Calculated properties

compound	space group	case	theory	remark	result
cubic hafnium(IV) carbide (HfC)	Fm$\bar{3}$m	interstitial Fe diffusion	DFT (r2SCAN)	-	Bader charge on Fe at the saddle point 0.20 e; transition-state iron magnetic moment 1.99 Bohr magnetons; relaxation volume at the saddle point 18.4 Å3; shortest Fe-C interatomic distance at the saddle point 1.83 Å; shortest Fe-Hf interatomic distance at the saddle point 2.16 Å
bare InP(110)	-	etch step *PH2 + *PH → *P + PH3(g) (PH3 forming from PH2 and a neighbouring PH; once the site has reacted with 3 HBr), 1.47 nm² cell	ωB97M-V//r²SCAN+rVV10	not checked against measurements; other bonds change too; the initial surface may have a lower form; the reference surface relaxed to a lower form	reaction energy with the separated products as the final state 1.87 eV; energy change of the step to separated products, at the best site found 1.05 eV
gas-phase reaction Al(CH$_3$)$_2$Cl + CH$_3$CH$_2$OH → Al(CH$_3$CH$_2$O)(CH$_3$)$_2$ + HCl	-	-	collision-limit rate theory on PW6B95-D3(BJ)//ωB97X-D3(BJ)	the same calculation in ωB97M-V missed its lab check on rates; no saddle was found, and the real rate may be far lower	base-10 logarithm of an upper limit to the limiting high-pressure rate constant k$_∞$ in cm³ molecule⁻¹ s⁻¹ at 100 °C -14.4; base-10 logarithm of an upper limit to the limiting high-pressure rate constant k$_∞$ in cm³ molecule⁻¹ s⁻¹ at 200 °C -13.6; base-10 logarithm of an upper limit to the limiting high-pressure rate constant k$_∞$ in cm³ molecule⁻¹ s⁻¹ at 300 °C -13.0; base-10 logarithm of an upper limit to the limiting high-pressure rate constant k$_∞$ in cm³ molecule⁻¹ s⁻¹ at 400 °C -12.6
monoclinic zirconium(IV) oxide	-	nearest-neighbor N$_{\mathrm{O}}$–N$_{\mathrm{O}}$ pair, charge +2, spin 1, on the O site with 3 Zr at a mean 2.09 Å and the O site with 3 Zr at a mean 2.09 Å, about C1 symmetry, nucleus: Zr with 6 O at 2.03 to 2.31 Å and 1 N at 2.35 Å, 3.13 Å from the atom with the most spin	PBEsol on HSE06 geometries	the ground state is unsure	⁹¹Zr quadrupole coupling constant C$_Q$ -29.3 MHz; atomic spin population (Voronoi partitioning) 0.062 electrons
interstitial H atom near the interface of HfO$_2$ with GaN(0001)	-	in the GaN layer, 2.5 Å from its Ga-polar (0001) boundary with HfO$_2$ (interface 1), +1 state bonded to 1 N, -1 state to 3 Ga	DFT (r2SCAN)	one site in one model; one charge is only metastable; the same calculation in HSE06 missed its lab check	energy of the +1/0 transition level relative to the valence-band edge of GaN 3.11 eV
hydroxylated ($\bar{1}$11) surface of monoclinic HfO$_2$ with 2.3 terminal and 2.3 bridging OH groups per nm²	-	surface O atom (bonded to Hf, and to Hf of the adsorbate; accepting an H bond from O; level with the adsorbate-free surface's top heavy atom) beside the adsorbed product of the step O-Hf(C5H5)(NMe2)2* + O → O-Hf(C5H5)(NMe2)(NMeCH2)* + OH (earlier: HfCp(NMe2)3 binds at O-H and loses NMe2 as HNMe2), adsorbed at an areal density of 0.76/nm²	HSE06 ΔSCF on r²SCAN+rVV10 geometries	its lab check passed, but had no case like this; the product may have lower forms	binding energy E$_b$ of the oxygen 1s level with respect to the vacuum level of the surface without adsorbates (calibrated to one measured line) 534.60 eV; XPS chemical shift of O 1s from the substrate component -0.60 eV
Br-doped CdTe (F-43m, 4.5×10²⁰ cm⁻³, 3.12% of Te sites substituted)	-	periodically arranged neutral impurities, cell dimensions from r2SCAN+rVV10 for the undoped crystal, no spin-orbit interaction	DFT (r2SCAN)	not checked against measurements	rms electron–impurity matrix element times supercell volume at momentum transfer 0.48 Å⁻¹, 1.21 eV from the band edge 81 eV Å³
H on O's site in a stack of monoclinic HfO2(010) between TiN(001) electrodes with 7.5 more O per nm²	-	10.0 Å from the electrode's outer plane at interface 1, in the monoclinic HfO2, at a site bonded to 3 Hf, 9.4×10¹³ per cm²	DFT (r2SCAN)	one site in one model; not checked against measurements	defect formation energy at the electrode Fermi level, referenced to H$_2$ and O$_2$ molecules 4.67 eV
polar Pca2₁ ZrO$_2$ containing In on 6.25% of cation sites together with compensating O-site vacancies on 1.56% of O sites	-	epitaxially strained to the (111) plane of the polar phase at -2% biaxial strain, in its own lowest-energy orientation, single Zr$_{30}$In$_2$O$_{63}$ SQS	HSE06 on r²SCAN+rVV10 geometries	not checked against measurements	ΔE$_{HOMO}$ relative to the polar Pca2_1 film, aligned at the anions 0.00 eV; ΔE$_C$ relative to the polar Pca21 film (aligned at the anions) -0.01 eV
cubic wolfram (W)	Im$\bar{3}$m	randomly distributed substitutional Zn on W sites, defect-to-lattice-site ratio 12.0:100	r²SCAN on PBEsol geometries	-	approximate W share of the projected DOS at the Fermi level 97 %; approximate Zn share of the projected DOS at the Fermi level 3 %
alpha-quartz germanium(IV) oxide	-	Ti$_{\mathrm{Ge}}$, charge +1, spin 1/2, about C1 symmetry, nucleus: Ge with 4 O at 1.71 to 1.85 Å, 1.85 Å from the atom with the most spin	r²SCAN on HSE06 geometries	a lower, rearranged state exists	⁷³Ge quadrupolar coupling constant -52.6 MHz; atomic spin population (Voronoi partitioning) -0.011 electrons
diamond(111) with one H on each top C atom	-	etch step (*C)3CH + HF(g) → (*C)2CHF + *CH (HF breaking the C-C back bond), lateral cell size: 0.88 nm²	r²SCAN+rVV10	charges from the smooth valence density	partial charge (Bader) on the reacting fluorine at the transition state -0.64 e; partial charge (Bader) on the reacting hydrogen at the transition state -0.04 e
reaction Ru(CH2CHCHCH2)(PhEt)* → Ru(CH2CHCHCH2)* + PhEt* on Ru(10-11)	-	PhEt: ethylbenzene	harmonic transition-state theory on rev-vdW-DF2	this method missed its lab check on barriers; an adsorbate's ring lies on the surface, and has nearly left its metal	log10 of the forward rate constant in s⁻¹ at 200 °C 11.3; log10 of the forward rate constant in s⁻¹ at 300 °C 11.5; log10 of the forward rate constant in s⁻¹ at 400 °C 11.6
Si-terminated hexagonal MoSi$_2$(10$\bar{1}$1) with subsurface interstitial O	-	O coverage 5.6 atoms/nm² (4 per cell), most weakly bound atom at its most stable subsurface site within 2.15 Å of the surface, the rest staying adsorbed	RPBE on rescaled rev-vdW-DF2 geometries	the same calculation in rev-vdW-DF2 missed its lab check on pure metals	energy difference ΔE with respect to O at the surface adsorption site 2.15 eV
AlI$_3$(ads) → AlI$_2$(ads) + I(ads) on Al$_3$Ti(110) (Al termination, Cl precoverage 10.0 nm⁻²)	-	periodic surface cell of 1.4 square nanometres	harmonic transition-state theory on rev-vdW-DF2	this method missed its lab check on clean surfaces' barriers; the surface itself rearranges; the layer has a lower arrangement that the search missed; may include a further rebuilding of the surface; may be too fast, as any rise to the separated fragments isn't counted	log10 of the forward rate constant in s⁻¹ at 200 °C -2.1; log10 of the forward rate constant in s⁻¹ at 300 °C 0.5; log10 of the forward rate constant in s⁻¹ at 400 °C 2.3
AlN(0001) with OH (θ = 3/4) and H$_2$O (θ = 1/4) coadsorbed on separate top-layer Al atoms	-	surface O atom (bonded to 2 H; accepting an H bond from O, donating 2 H bonds to O; 1.5 Å above the adsorbate-free surface's top heavy atom) beside reacted acetic acid (split into C2H3O2 (on Al) and H (on O)), adsorbed at an areal density of 1.00/nm²	HSE06 ΔSCF on r²SCAN+rVV10 geometries	its lab check passed, but had no case like this; the slab has an unscreened polarization field; the surface is metastable, as it has a lower form; the slab's own field lowers the top's lines by roughly 0.55 eV against the substrate's; other products may be lower	binding energy E$_b$ of the oxygen 1s level with respect to the vacuum level of the surface without adsorbates (calibrated to one measured line) 537.53 eV
B-doped InGaZnO$_4$ (R3m, 11.1% of Ga sites substituted, 1.4×10²¹ cm⁻³)	-	Ga/Zn layer-ordered crystal, periodic neutral dopants on C$_s$ sites, pristine r2SCAN cell, no SOC	HSE06 on r²SCAN geometries	not checked against measurements; another form is close in energy, and other methods may prefer it; the valence band edge is ill-defined	computed mean energy of the in-gap dopant band (VBM = 0) 0.20 eV; computed lowest energy of the dopant-induced band in the gap, referenced to the top of the valence band 0.05 eV; computed top of the impurity band in the band gap, measured from the valence band maximum 0.33 eV; filling fraction of the dopant-induced band in the gap 100 %; B site-projected character of the impurity band (IB) within the bandgap 0.0 %; degree of localisation of the in-gap impurity band on the atoms neighbouring B 40 %
α-cristobalite SiO$_2$(101) slab bearing 4.9 single silanols (≡Si-OH) per square nanometer of surface	-	band of the Si-O stretch of OH bonded to Si (mixed with the bend of OH bonded to Si; motion of the slab's own bonds; the lower in wavenumber of 2 such; 2 modes per cell) at the reacting site after the step O-H* + HfCp2Me2 → O-Hf(C5H5)2Me* + CH4, slab model with a cell area of 1.6 nm²	DFT (PBEsol)	the product may have lower forms	average length of the stretching bonds 1.632 Å
GaN capped with Si$_3$N$_4$ on its polar surfaces	-	N atom (bonded to 3 Ga at 1.87 to 1.88 Å; 3.6 Å from the defect's centre; 0.8 Å into the GaN from the interface at the N face (000-1) of GaN) at a Si dangling bond (backed by three N) (charge 0; spin moment 1 μB; 1.0 Å into the amorphous Si3N4 from the interface at the N face (000-1) of GaN) in a stack	PBEsol ΔSCF on HSE06 geometries	atoms' shifts narrowly missed their lab check; one small model of the interface; the mean of any spin-split line	N 1s chemical shift relative to the same atom in the absence of the defect 0.00 eV
an extra Ar atom in amorphous WSi2	-	mean over cells	r²SCAN on a learned potential's geometries	the chain of hops may not join up in DFT; a learned potential made the glass	mean hop length along the easiest spanning path 1.5 Å
trigonal Pt$_2$Al$_3$	P$\bar{3}$m1	O at a vacancy of Pt near Pt on Al's site, replacing one 1a Al atom	PBEsol + defect scattering theory	not checked against measurements	direction-averaged residual resistivity per atomic percent in the dilute limit 47.2 μΩ cm per at.%
zircon-type hafnium(IV) silicate	-	Ge$_{\mathrm{Hf}}$, total magnetization (μB): 0 for q = 0, 1 for q = -1	DFT (r2SCAN)	one charge is never the lowest (negative U); such energies were too low in their lab check	E$_{em}$ for electron capture at q = 0 (vertical, if radiative) 1.17 eV; E$_{abs}$ for electron photoemission to the conduction band from q = -1 (vertical) 4.13 eV; photon energy of vertical emission on hole capture at charge -1, if radiative 1.86 eV; E$_{opt}$ (vertical), hole photoionization to the valence band from charge 0 4.83 eV
gas-phase ligand exchange Ir(acac)3 + BH3 → IrH(acac)2 + BH2OC(CH3)(CHC(CH3)(O))	-	acac: acetylacetonate	ωB97X-D3(BJ)	-	d(Ir-O) for the reacting bond of reactant 1 2.01 Å; Mayer bond order of the reacting Ir-O bond in the first reactant 1.12; Hirshfeld stockholder charge of the first reactant's iridium atom 0.36 e; reacting B-H bond distance in reactant 2 1.20 Å; Mayer bond index for the B-H bond that reacts in the second reactant 0.98; Hirshfeld charge on B in the second reactant 0.18 e
GaF3(01-12) at its fivefold site	-	reaction Ga* + 3 F* + 3 H2O(g) → Ga vacancy + Ga(OH)3(g) + 3 HF(g) at a top Ga atom (originally bonded to 5 F), 2.01 nm² cell	HSE06-D3(BJ)//r²SCAN+rVV10	r2SCAN+rVV10 missed its lab check on which materials etch	energy change of the overall reaction per etched atom 4.84 eV